First-principles data

KBaFeO2 [P4/nmm] | r²SCAN | mean atomic volume 20.5 Å³ per atom